Computed values

Q: What does r2SCAN meta-GGA give for Lu_Ba in rhombohedral barium bismuthate (1 in 6)?
A: The electronic density of states near the Fermi level (within about 0.4 eV) is 0.100 states/eV per atom.

Q: What does r2SCAN meta-GGA give for hexagonal Cu₆Pt₃NiSc₆ [P-6, hexagonal]?
A: The crystallographic density D_x is 8.017 g/cm3, the avg. NN distance r_NN is 2.613 Å, the unit-cell parameter a is 6.601 Å, the unit-cell edge length c is 7.107 Å, the mean bond length at the Ni site for 9-fold coordination is 2.640 Å and the mean bond length at the Pt site for 9-fold coordination is 2.702 Å.

Task: estimate the r2SCAN meta-GGA result for the (10-10) surface of TaMoAs2 [P-3m1] (8.6 Å film).
Answer: surface energy per unit area 1.50 J m⁻²

Q: What does DD-RSH-CAM give for ZnIn2Se2S2 [Cmm2]?
A: The calculated bandgap energy is 2.21 eV.

Task: estimate the rVV10 result for Te substituting for I in BeZnI4 [C2] (1 in 24) (remark: doubtful: it relaxed to a cell whose proportions differ from the given one's by over 8%).
Answer: substitutional energy 1.88 eV

Q: What does MS-PBEl give for cubic Zr₆Sc₂SO [Fm-3m, cubic]?
A: The V/N is 21.1 Å^3/atom.

Task: estimate the r²SCAN+D3(BJ)-ATM result for trigonal AlCuTi₂ [P3m1, trigonal].
Answer: electronic density of states near the Fermi level (within about 0.4 eV) 0.859 states/eV per atom

Task: estimate the HISS result for tetragonal Zn₂AuLa₃ [P4/mmm, tetragonal].
Answer: electronic density of states near the Fermi level (within about 0.2 eV) 0.647 states/eV per atom

Q: What does optB86b-vdW give for VMnRuCo [F-43m]?
A: The magnetic moment is 1.19 μ_B/atom.

Q: What does HISS give for the (110) surface plane of tetragonal Ga₅Co₄Rh [P4/mmm, tetragonal] (6.1 Å film)?
A: The electronic density of states near the Fermi level (within about 0.2 eV) is 0.171 states/eV per atom and the maximum spin magnetic moment on a single atom is 1.820 μB.

Task: estimate the DFT (PBEsol) result for orthorhombic Y₂O₂Cl₅ [Cmmm, orthorhombic].
Answer: electronic density of states near the Fermi level (within about 0.4 eV) 1.350 states/eV per atom and maximum zone-centre vibrational frequency of the computational cell 504.8 1/cm

Task: estimate the HSE06 hybrid DFT result for the (110) surface of PbZrF6 [Cmme] (6.2 Å film).
Answer: ionization energy 9.23 eV

Task: estimate the r²SCAN+rVV10 result for the (11-20) surface plane of rhombohedral NiSrSi₂ [R3m, rhombohedral] (3.9 Å film).
Answer: electron work function 3.49 eV

Q: What does DFT (PBEsol) give for Hf_V in spinel VMg₂O₄ (1 in 4)?
A: The unit-cell parameter a is 8.399 Å, the average nearest-neighbor distance at the 4-coordinate dopant site is 1.956 Å and the change in average atomic volume is 2.619 %.

Task: estimate the r²SCAN+D4 result for Cd_Zn (site 1 of 6) in triclinic InZn₃AgS₅ [P1, triclinic] (1 in 12).
Answer: substitutional energy 0.42 eV

Q: What does r²SCAN+SOC give for cubic Tl₂AgPdCl₆ [Fm-3m, cubic]?
A: The electronic density of states near the Fermi level (within about 0.4 eV) is 0.254 states/eV per atom.